DFT results

Compound; Symmetry; System; Theory; Remark; Result; measured
2H-NbTe2; P63/mmc; -; rVV10; -; "density of states N(E) averaged over approximately EF ± 0.2 eV 1.084 states/eV per atom; polycrystalline shear modulus in the Voigt-Reuss-Hill approximation 17.21 GPa; Young's modulus (Voigt–Reuss–Hill average) 44.72 GPa; second-order elastic constant C11 87.79 GPa; second-order elastic constant C12 28.27 GPa; second-order elastic constant C13 14.57 GPa"; -
GaAlNP; Pmm2; -; DFT-PBEsol; doubtful; density of states N(E) averaged over approximately EF ± 0.2 eV 0.041 states/eV per atom; -
Ga₃N₂As; Imm2; -; DFT-PBEsol; -; "density of states N(E) averaged over approximately EF ± 0.2 eV 0.055 states/eV per atom; polycrystalline shear modulus in the Voigt-Reuss-Hill approximation 70.25 GPa; Young's modulus (Voigt–Reuss–Hill average) 177.9 GPa; Poisson's ratio (Hill) 0.266; theoretical Vickers hardness (Hv, empirical model) 10.61 GPa; polycrystalline longitudinal elastic wave velocity vl 6.071 km s⁻¹"; -
ordered Sn₀.₅Ge₀.₅Te; P4/nmm; -; WC; doubtful; density of states N(E) averaged over approximately EF ± 0.2 eV 0.455 states/eV per atom; -
molybdenum (Mo); Fm3̄m; -; PW91; -; "density of states N(E) averaged over approximately EF ± 0.2 eV 1.304 states/eV per atom; Fermi velocity averaged over the Fermi surface 5.302 10⁵ m/s"; -
strontium digallide (SrGa₂); P6/mmm; -1.5% uniaxial strain along [1-100]; DFT-r2SCAN; -; "density of states N(E) averaged over approximately EF ± 0.2 eV 0.377 states/eV per atom; Fermi velocity averaged over the Fermi surface 6.170 10⁵ m/s; E_strain 2.453 meV/atom; uniaxial stress (+ tensile, − compressive) -1.984 GPa"; -
CoPd₂Pt; Cm; -; TPSS; -; "density of states N(E) averaged over approximately EF ± 0.2 eV 1.065 states/eV per atom; Fermi velocity averaged over the Fermi surface 3.072 10⁵ m/s; DOS spin polarization near EF -53.00 %; largest local magnetic moment (spin contribution) 2.088 Bohr magnetons"; -
hcp samarium metal; P6₃/mmc; -; PBEsol+SOC; -; "density of states N(E) averaged over approximately EF ± 0.2 eV 7.820 states/eV per atom; Fermi velocity averaged over the Fermi surface 0.552 10⁵ m/s; largest local magnetic moment (spin contribution) 5.741 Bohr magnetons"; Sm (rhombohedral, R-3m): ordered moment 0.1 μB (for Sm)
CdTiO₂S; P4/mmm; -; r²SCAN+rVV10; -; density of states N(E) averaged over approximately EF ± 0.2 eV 0.098 states/eV per atom; -
InAuAl₂P₄; Pmm2; -; DFT-PBEsol; -; density of states N(E) averaged over approximately EF ± 0.2 eV 0.347 states/eV per atom; -
AuZn3; Pm-3m; -; DFT-PBEsol; -; "density of states N(E) averaged over approximately EF ± 0.2 eV 0.246 states/eV per atom; polycrystalline shear modulus in the Voigt-Reuss-Hill approximation 24.30 GPa; Young's modulus (Voigt–Reuss–Hill average) 68.23 GPa; second-order elastic constant C11 149.9 GPa; second-order elastic constant C12 102.7 GPa; second-order elastic constant C44 24.80 GPa"; -
PdNiIn₃; P3m1; +1.5% uniaxial strain along [11-20]; WC; -; density of states N(E) averaged over approximately EF ± 0.2 eV 0.312 states/eV per atom; -
HfPtSSe₃; P3m1; -; DFT (LDA); -; density of states N(E) averaged over approximately EF ± 0.2 eV 0.117 states/eV per atom; -
MnMo₃P₄; P6̄m2; at 5 GPa; DFT-PBE; -; "density of states N(E) averaged over approximately EF ± 0.2 eV 0.480 states/eV per atom; DOS spin polarization near EF -2.99 %; largest local magnetic moment (spin contribution) 0.502 Bohr magnetons"; -
Ca₂CoAg; P4/mmm; -; DFT-PBEsol; -; "density of states N(E) averaged over approximately EF ± 0.2 eV 0.987 states/eV per atom; Fermi velocity averaged over the Fermi surface 2.591 10⁵ m/s; DOS spin polarization near EF -62.86 %; largest local magnetic moment (spin contribution) 0.949 Bohr magnetons"; -
NiCu; Cmmm; -; DFT (LDA); doubtful; density of states N(E) averaged over approximately EF ± 0.2 eV 0.917 states/eV per atom; -
PbHgTe₂; R3̄m; at 1 GPa; WC; -; "density of states N(E) averaged over approximately EF ± 0.2 eV 0.368 states/eV per atom; Fermi velocity averaged over the Fermi surface 6.931 10⁵ m/s"; -
Cd₂SbPTe₆; Cm; -; MS2; -; density of states N(E) averaged over approximately EF ± 0.2 eV 0.352 states/eV per atom; -
Ti2Ag; I4/mmm; at 4.5 GPa; PBE+D2; -; "density of states N(E) averaged over approximately EF ± 0.2 eV 0.726 states/eV per atom; Fermi velocity averaged over the Fermi surface 3.297 10⁵ m/s"; -
InNaO; P4/mmm; +1% biaxial strain in the (001) plane; DFT-r2SCAN; -; density of states N(E) averaged over approximately EF ± 0.2 eV 0.200 states/eV per atom; -
HfNbN2; P-6m2; on the lattice of HfMoN2; LAK; -; "density of states N(E) averaged over approximately EF ± 0.2 eV 0.473 states/eV per atom; Fermi velocity averaged over the Fermi surface 5.654 10⁵ m/s"; -
1T-nickel ditelluride; P3̄m1; -; vdW-DF2; -; "density of states N(E) averaged over approximately EF ± 0.2 eV 0.686 states/eV per atom; Fermi velocity averaged over the Fermi surface 4.498 10⁵ m/s"; -
TaGa; P4/mmm; -; PW91; -; "density of states N(E) averaged over approximately EF ± 0.2 eV 0.430 states/eV per atom; Fermi velocity averaged over the Fermi surface 6.141 10⁵ m/s"; -
TaMo₃N₄; P2/m; +2.25% uniaxial strain along [001]; revTPSS; -; density of states N(E) averaged over approximately EF ± 0.2 eV 0.501 states/eV per atom; -